Computed values

PBEsol on HSE06 geometries gives Pt on Ti's site in rutile TiO2 (P42/mnm) (charge +2, spin 1, about C1 symmetry, nucleus: O with 3 Ti at 1.92 to 1.99 Å, 2.77 Å from the atom with the most spin, mean of 2 alike) (remark: the sign means little, as η is near 1) a ¹⁷O quadrupole coupling constant of 0.92 MHz.